Calculated properties

Ti2IrCu (space group Cmcm)
functional: r²SCAN
average Bader volume of Ti: 9.7 Å3
average Bader volume of Ir: 23.7 Å3
average Bader volume of Cu: 15.3 Å3

Cu₅Ge₂ (space group R-3m)
functional: r²SCAN
average Bader volume of Cu: 12.5 Å3
average Bader volume of Ge: 15.9 Å3

YMgInGe₂ (space group P3m1)
functional: r²SCAN
average Bader volume of Y: 16.9 Å3
average Bader volume of Mg: 6.9 Å3
average Bader volume of In: 25.5 Å3
average Bader volume of Ge: 33.8 Å3

Ba₂Ag₅Zn₅ (space group Pmmm)
functional: r²SCAN
average Bader volume of Ba: 26.4 Å3
average Bader volume of Ag: 21.8 Å3
average Bader volume of Zn: 18.8 Å3

Sc₅HfZn₄ (space group P4/mmm)
functional: r²SCAN
average Bader volume of Sc: 12.6 Å3
average Bader volume of Hf: 32.6 Å3
average Bader volume of Zn: 24.7 Å3

Ti₄AuIn (space group Cmmm)
functional: r²SCAN
average Bader volume of Ti: 14.2 Å3
average Bader volume of Au: 25.7 Å3
average Bader volume of In: 21.0 Å3

La₈Zn₂Ga (space group C2/m)
functional: r²SCAN
average Bader volume of La: 31.1 Å3
average Bader volume of Zn: 29.6 Å3
average Bader volume of Ga: 36.7 Å3

NaCeBrCl₄ (space group C2/m)
functional: r2SCAN+rVV10
average Bader volume of Na: 9.9 Å3
average Bader volume of Ce: 18.4 Å3
average Bader volume of Br: 36.8 Å3
average Bader volume of Cl: 36.2 Å3

LaCuPF (space group P4/nmm)
functional: r²SCAN
average Bader volume of La: 19.2 Å3
average Bader volume of Cu: 12.3 Å3
average Bader volume of P: 22.0 Å3
average Bader volume of F: 12.5 Å3

C₁₂H₁₆Br₂O₂ (space group P-1)
functional: r2SCAN+rVV10
average Bader volume of C: 8.9 Å3
average Bader volume of H: 6.4 Å3
average Bader volume of O: 15.5 Å3
average Bader volume of Br: 33.4 Å3

SrY₃Co (space group Pm-3m)
functional: r²SCAN
average Bader volume of Sr: 26.2 Å3
average Bader volume of Y: 29.4 Å3
average Bader volume of Co: 44.5 Å3

ZrCo₆Zn₆ (space group Immm)
functional: r²SCAN
average Bader volume of Zr: 14.4 Å3
average Bader volume of Co: 12.6 Å3
average Bader volume of Zn: 13.4 Å3

CuSc₂(P₂O₇)₂ (space group P2₁/c)
functional: r2SCAN+U
average Bader volume of Cu: 13.3 Å3
average Bader volume of Sc: 8.4 Å3
average Bader volume of P: 2.8 Å3
average Bader volume of O: 16.7 Å3

SrInI₃ (space group Cmcm)
functional: r2SCAN+rVV10
average Bader volume of Sr: 20.3 Å3
average Bader volume of In: 32.4 Å3
average Bader volume of I: 52.2 Å3

SrPt₄Bi (space group F-43m)
functional: r²SCAN
average Bader volume of Sr: 15.7 Å3
average Bader volume of Pt: 19.7 Å3
average Bader volume of Bi: 22.2 Å3

HfTi₂Fe₉ (space group R-3m)
functional: r²SCAN
average Bader volume of Hf: 14.4 Å3
average Bader volume of Ti: 11.0 Å3
average Bader volume of Fe: 13.8 Å3

Ca₅ScAu₆ (space group Cmmm)
functional: r²SCAN
average Bader volume of Ca: 13.7 Å3
average Bader volume of Sc: 11.5 Å3
average Bader volume of Au: 32.1 Å3

Ni(NH3)6(I3)2 (space group C2/c)
functional: r2SCAN+U+rVV10
average Bader volume of Ni: 9.5 Å3
average Bader volume of N: 15.1 Å3
average Bader volume of H: 4.3 Å3
average Bader volume of I: 48.5 Å3

MgHfNiRh (space group F-43m)
functional: r²SCAN
average Bader volume of Mg: 5.2 Å3
average Bader volume of Hf: 13.7 Å3
average Bader volume of Ni: 18.2 Å3
average Bader volume of Rh: 24.4 Å3

NbVC₂ (space group R-3m)
functional: r²SCAN
average Bader volume of Nb: 10.4 Å3
average Bader volume of V: 7.8 Å3
average Bader volume of C: 11.2 Å3

Lu₆Co₂Ga (space group Immm)
functional: r²SCAN
average Bader volume of Lu: 19.6 Å3
average Bader volume of Co: 23.9 Å3
average Bader volume of Ga: 33.0 Å3

NiRuGe (space group Cm)
functional: r²SCAN
average Bader volume of Ni: 10.8 Å3
average Bader volume of Ru: 15.0 Å3
average Bader volume of Ge: 12.5 Å3

RbK₂Gd(AsO₄)₂ (space group P-3m1)
functional: r²SCAN
average Bader volume of Rb: 26.3 Å3
average Bader volume of K: 18.8 Å3
average Bader volume of Gd: 14.4 Å3
average Bader volume of As: 7.9 Å3
average Bader volume of O: 17.2 Å3

LaPu₂F₁₁ (space group Ibam)
functional: r2SCAN+U
average Bader volume of La: 17.8 Å3
average Bader volume of Pu: 15.8 Å3
average Bader volume of F: 16.0 Å3